DFT results

CInIrSr2 (No. 123) | r2SCAN meta-GGA | mean Bader charge (Sr): 1.35 e | mean Bader charge (Ir): -0.72 e | mean Bader charge (In): -0.81 e | mean Bader charge (C): -1.17 e
Rb4TlBr6 (P4/mnc) | r²SCAN+rVV10 | states at Fermi level with spin-orbit coupling: 0.14 per eV per atom
La2PdGa3 (P63/mmc) | r2SCAN meta-GGA | field gradient Vzz (La): 15.6 ×10²¹ V/m² | field gradient's asymmetry (La): 0.00 | quadrupole coupling size (La): 77.8 MHz | highest NQR line (La): 16.7 MHz | field gradient Vzz (Pd): -1.34 ×10²¹ V/m² | field gradient's asymmetry (Pd): 0.00
Ag3InZn (No. 2) | r2SCAN meta-GGA | electrons per atom (filled shells, In 5p): 2.8 | band centre from the Fermi level (filled shells, In 5p): -3.43 eV
Hf2Ni12P7 (No. 174) | r2SCAN meta-GGA | shear modulus: 78.9 GPa | Young's modulus: 210 GPa | Poisson ratio: 0.33 | density: 8.66 g/cm³ | hydrostatic bulk modulus: 210 GPa | universal anisotropy index: 0.01
C9H14N2O2 (No. 4) | r²SCAN with spin–orbit coupling | valence spin splitting: 2 meV | conduction spin splitting: 1 meV
Hf6AuGa (Pm-3) | r2SCAN meta-GGA | plasma frequency: 3.07 eV | rms Fermi velocity: 2.97 ×10⁵ m/s | resistivity times mean free path: 17.4 ×10⁻¹⁶ Ω m² | spin polarisation of current: 1 %
Fe2Ge4LaY (No. 6) | r2SCAN meta-GGA | plasma frequency: 2.27 eV | rms Fermi velocity: 3.15 ×10⁵ m/s | resistivity times mean free path: 31.6 ×10⁻¹⁶ Ω m² | lowest plasma frequency: 1.97 eV | highest plasma frequency: 2.69 eV | resistivity times mean free path along best axis: 22.9 ×10⁻¹⁶ Ω m²
Cl6PdSn2 (No. 14) | r²SCAN+rVV10 | calculated least direct gap with spin-orbit coupling: 1.60 eV
Rb4Pm3HoS8 (R-3m) | r²SCAN+rVV10 | volume: 28.1 Å³/atom
GaLaScZn (No. 216) | r2SCAN meta-GGA | permittivity at 633 nm (ε1): -2.6 | permittivity at 633 nm (ε2): 24
ClF6Fe (No. 4) | HSE06 hybrid DFT | sizes of the largest moments within atomic spheres (Fe): 4.10 μB
MnRbScSe3 (No. 63) | r²SCAN+rVV10 | volume: 26.4 Å³/atom
B4Ir4Pd (No. 2) | r2SCAN meta-GGA | mean Bader charge (Ir): -0.35 e | mean Bader charge (Pd): 0.10 e | mean Bader charge (B): 0.32 e
CaF12Rb4Zn3 (No. 229) | r2SCAN meta-GGA | electrons per atom (filled shells, Rb 4p): 6.0 | band centre from the valence band top (filled shells, Rb 4p): -7.85 eV | electrons per atom (filled shells, Zn 3d): 10 | band centre from the valence band top (filled shells, Zn 3d): -3.16 eV | electrons per atom (filled shells, F 2p): 5.8 | band centre from the valence band top (filled shells, F 2p): -2.35 eV
CaPb2UO6 (P21/c) | r2SCAN meta-GGA | electron mass (at 21° from [101]): 20 m_e | electron mass (along b): 23 m_e
As2S3TeY6 (No. 12) | r2SCAN meta-GGA | states at Fermi level with spin-orbit coupling: 0.32 per eV per atom
Y3Au4Ga7 (C2/m) | r2SCAN meta-GGA | states at Fermi level with spin-orbit coupling: 0.28 per eV per atom
V2Br5Cl (P1) | r²SCAN+U+rVV10 | volume: 27.8 Å³/atom
Tl2Pb3PaSe6 (C2/m) | r²SCAN+rVV10 | sizes of spin moments (with spin-orbit coupling, Pa): 0.86 μB | net spin moment (with spin-orbit coupling): 0.89 μB per formula unit
ordered Ba0.375Ca0.625 (No. 166) | r2SCAN meta-GGA | electrons per atom (filled shells, Ba 5p): 6.0 | band centre from the Fermi level (filled shells, Ba 5p): -14.47 eV
In3CrS6 (R3) | r2SCAN meta-GGA | elastic constant (C11): 144 GPa | elastic constant (C12): 71.2 GPa | elastic constant (C13): 56.9 GPa | elastic constant (C33): 126 GPa | elastic constant (C44): 30.1 GPa | elastic constant (C14): 1.6 GPa
Cl6HgLiU (No. 149) | r²SCAN+rVV10 | energy above hull: 124 meV/atom | cohesive energy: 3.54 eV/atom | density: 3.72 g/cm³ | formation energy with spin-orbit coupling: -1.743 eV/atom
GaSb2Ti6 (No. 189) | r2SCAN meta-GGA | quadrupole coupling size (Sb): 71.4 MHz | highest NQR line (Sb): 21.4 MHz